DFT results

HSE predicts that the Zn_Sn-Zn_Sn associate in cassiterite (tin dioxide) (charge -3, spin 1/2, about Cs symmetry, nucleus: Sn with 6 O at 2.02 to 2.09 Å, 4.84 Å from the atom with the most spin, mean of 2 alike) (remark: the isotropic part lacks core polarization) has an isotropic ¹¹⁹Sn hyperfine coupling constant A_iso of 7.32 MHz and an anisotropic part (A∥ − a)/2 of the ¹¹⁹Sn hyperfine interaction of -0.75 MHz.